Simulation summary

Task: estimate the LAK on r2SCAN geometries result for an In atom (bonded to 6 O at 2.13 to 2.36 Å) in amorphous In-Ga-O with In:Ga = 2:1 (pristine, quenched model 5) (remark: such values missed their lab check, which had only other elements; a learned potential made the glass; the sign means little, as η is near 1).
Answer: ¹¹⁵In NQCC (C_Q) -134 MHz

Q: What does r2SCAN with semicore states give for an In atom (bonded to 5 O at 2.02 to 2.42 Å) in amorphous In-Ga-Zn oxide (In:Ga:Zn = 2:1:2) (defect-free, quenched sample 7) (remark: such values missed their lab check, which had only other elements; a learned potential made the glass)?
A: The ¹¹⁵In NQCC (C_Q) is 344 MHz.

Q: What does DFT (r2SCAN) give for an In atom (bonded to 6 O; 3.97 Å from the defect) at an O vacancy holding two H (charge +2; as one H on metal and a hydroxyl; the missing O was bonded to 3 Ga; nearest metals Ga at 1.8 Å, Ga at 2.3 Å, Ga at 2.7 Å, Ga at 3.0 Å and Ga at 3.0 Å) in amorphous In-Ga-O with In:Ga = 1:2 (remark: such values missed their lab check, which had only other elements; a learned potential made the glass)?
A: The ¹¹⁵In NQCC (C_Q) is 152 MHz and the EFG asymmetry parameter η is 0.31.

Task: estimate the LAK on r2SCAN geometries result for an In atom (bonded to 5 O at 2.06 to 2.15 Å) in amorphous In-Zn-O with In:Zn = 2:1 (pristine, quenched model 7) (remark: such values missed their lab check, which had only other elements; a learned potential made the glass).
Answer: ¹¹⁵In NQCC (C_Q) 206 MHz

Task: estimate the LAK on r2SCAN geometries result for an In atom (bonded to 6 O; 3.74 Å from the defect) at an O vacancy (charge +2; the missing O was bonded to 2 In and 2 Zn; nearest metals Zn at 2.2 Å, In at 2.5 Å, Zn at 2.6 Å, In at 2.7 Å and Zn at 3.6 Å) in amorphous InGaZnO_x (In/Ga/Zn molar ratio 3/1/1) (remark: such values missed their lab check, which had only other elements; a learned potential made the glass; the sign means little, as η is near 1).
Answer: ¹¹⁵In NQCC (C_Q) 169 MHz

Q: What does LAK on r2SCAN geometries give for an In atom (bonded to 6 O; to 5 O without the defect; 3.78 Å from the defect) at an O vacancy with one H 2.5 Å away (charge -1; as H on metal; the missing O was bonded to 3 In; the metals nearest to the vacant site are In at 1.9 Å, In at 2.2 Å, In at 2.4 Å, In at 2.5 Å and Ga at 3.6 Å) in amorphous InGaZnO_x (In/Ga/Zn molar ratio 5/1/6) (remark: such values missed their lab check, which had only other elements; a learned potential made the glass; it may ionize in a larger cell; metals trap two of the electrons, and in HSE06 such forms are almost never as stable as charge +1; includes a lasting rearrangement of the glass)?
A: The ¹¹⁵In NQCC (C_Q) is -123 MHz.

Q: What does HSE06 on r2SCAN geometries give for an In atom (bonded to 6 O; 3.86 Å from the defect) at interstitial H (charge -1; as a hydroxyl; nearest metals Zn at 2.5 Å, Zn at 2.6 Å, In at 2.7 Å, In at 2.7 Å and In at 2.8 Å) in amorphous In-Zn oxide (In:Zn = 5:1) (remark: such values missed their lab check, which had only other elements; a learned potential made the glass; it may ionize in a larger cell; metals trap two of the electrons, and in HSE06 such forms are almost never as stable as charge +1)?
A: The ¹¹⁵In NQCC (C_Q) is 144 MHz.

Task: estimate the r2SCAN with semicore states result for an In atom (bonded to 6 O at 2.10 to 2.38 Å) in amorphous-phase In2O3 (pristine, quenched model 6) (remark: such values missed their lab check, which had only other elements; a learned potential made the glass).
Answer: ¹¹⁵In NQCC (C_Q) -242 MHz

Task: estimate the LAK on r2SCAN geometries result for an In atom (bonded to 5 O; to 6 O without the defect; 2.45 Å from the defect) at an O vacancy (charge +2; the missing O was bonded to 3 In and 1 Ga; nearest metals In at 2.1 Å, Ga at 2.4 Å, In at 2.5 Å, In at 2.7 Å and Ga at 3.3 Å) in amorphous In-Ga-O with In:Ga = 3:1 (remark: such values missed their lab check, which had only other elements; a learned potential made the glass).
Answer: ¹¹⁵In NQCC (C_Q) 204 MHz

Task: estimate the LAK on r2SCAN geometries result for an In atom (bonded to 5 O; to 6 O without the defect; 2.55 Å from the defect) at an O vacancy with one H 2.6 Å away (charge -1; as H on metal; the missing O was bonded to 3 In and 1 Zn; the metals nearest to the vacant site are Ga at 1.7 Å, In at 1.7 Å, In at 2.5 Å, In at 2.9 Å and Zn at 3.2 Å) in amorphous InGaZnO_x (In/Ga/Zn molar ratio 4/1/1) (remark: such values missed their lab check, which had only other elements; a learned potential made the glass; metals trap two of the electrons, and in HSE06 such forms are almost never as stable as charge +1).
Answer: ¹¹⁵In NQCC (C_Q) 397 MHz

Q: What does LAK on r2SCAN geometries give for an In atom (bonded to 5 O; to 4 O without the defect; 2.62 Å from the defect) at interstitial H (charge +1; as a hydroxyl; nearest metals Zn at 2.3 Å, Ga at 2.6 Å, In at 2.6 Å, In at 2.7 Å and Ga at 2.9 Å) in amorphous InGaZnO_x (In/Ga/Zn molar ratio 2/3/1) (remark: such values missed their lab check, which had only other elements; a learned potential made the glass)?
A: The ¹¹⁵In NQCC (C_Q) is -217 MHz.

Q: What does DFT (r2SCAN) give for an In atom (bonded to 5 O; 3.11 Å from the defect) at interstitial H (charge -1; as a hydroxyl; nearest metals Ga at 2.5 Å, In at 2.6 Å, Zn at 2.6 Å, Zn at 3.0 Å and In at 3.1 Å) in amorphous InGaZnO_x (In/Ga/Zn molar ratio 3/2/1) (remark: such values missed their lab check, which had only other elements; a learned potential made the glass; it may ionize in a larger cell; metals trap two of the electrons, and in HSE06 such forms are almost never as stable as charge +1; includes a lasting rearrangement of the glass)?
A: The ¹¹⁵In NQCC (C_Q) is -174 MHz and the EFG asymmetry parameter η is 0.74.

Q: What does DFT (r2SCAN) give for an In atom (bonded to 5 O; 3.76 Å from the defect) at an O vacancy (charge 0; the missing O was bonded to 1 In and 3 Zn; nearest metals In at 1.5 Å, Zn at 1.9 Å, Zn at 2.2 Å, Zn at 2.9 Å and Zn at 3.3 Å) in amorphous In-Zn-O with In:Zn = 1:1 (remark: such values missed their lab check, which had only other elements; a learned potential made the glass)?
A: The ¹¹⁵In NQCC (C_Q) is 173 MHz and the EFG asymmetry parameter η is 0.83.

Q: What does DFT (r2SCAN) give for an In atom (bonded to 5 O; 3.12 Å from the defect) at interstitial H (charge +1; as a hydroxyl; nearest metals Ga at 2.4 Å, Ga at 2.6 Å, In at 2.8 Å, In at 3.1 Å and Zn at 3.3 Å) in amorphous InGaZnO4 of low density (5.24 g/cm³) (remark: such values missed their lab check, which had only other elements; a learned potential made the glass; includes a lasting rearrangement of the glass)?
A: The ¹¹⁵In NQCC (C_Q) is 231 MHz and the EFG asymmetry parameter η is 0.67.

Q: What does HSE06 on r2SCAN geometries give for an In atom (bonded to 6 O; 3.83 Å from the defect) at an O vacancy holding one H (charge +1; as H on metal; the missing O was bonded to 1 In, 1 Ga and 1 Zn; nearest metals Ga at 1.8 Å, Zn at 2.0 Å, In at 2.2 Å, In at 3.3 Å and In at 3.7 Å) in amorphous InGaZnO_x (In/Ga/Zn molar ratio 10/1/1) (remark: such values missed their lab check, which had only other elements; a learned potential made the glass; the structure isn't a minimum in HSE06)?
A: The ¹¹⁵In NQCC (C_Q) is -339 MHz.

Q: What does HSE06 on r2SCAN geometries give for an In atom (bonded to 5 O; 2.87 Å from the defect) at an O vacancy (charge 0; the missing O was bonded to 2 In and 2 Zn; nearest metals In at 1.7 Å, Zn at 1.9 Å, Zn at 2.1 Å, In at 2.9 Å and Zn at 3.2 Å) in amorphous In-Zn-O with In:Zn = 1:5 (remark: such values missed their lab check, which had only other elements; a learned potential made the glass; it may ionize in a larger cell)?
A: The ¹¹⁵In NQCC (C_Q) is 256 MHz.

Q: What does LAK on r2SCAN geometries give for an In atom (bonded to 5 O; to 6 O without the defect; 2.62 Å from the defect) at an O vacancy (charge 0; the missing O was bonded to 3 In; nearest metals In at 1.9 Å, In at 2.0 Å, In at 2.6 Å, Ga at 2.7 Å and Ga at 3.2 Å) in amorphous InGaZnO_x (In/Ga/Zn molar ratio 2/1/3) (remark: such values missed their lab check, which had only other elements; a learned potential made the glass)?
A: The ¹¹⁵In NQCC (C_Q) is 260 MHz.

Task: estimate the HSE06 on r2SCAN geometries result for an In atom (bonded to 5 O; 2.54 Å from the defect) at interstitial H (charge -1; as a hydroxyl; nearest metals Ga at 2.3 Å, Ga at 2.5 Å, In at 2.5 Å, In at 3.2 Å and In at 3.2 Å) in amorphous In-Ga-O with In:Ga = 1:1 (remark: such values missed their lab check, which had only other elements; a learned potential made the glass; metals trap two of the electrons, and in HSE06 such forms are almost never as stable as charge +1; includes a lasting rearrangement of the glass).
Answer: ¹¹⁵In NQCC (C_Q) 230 MHz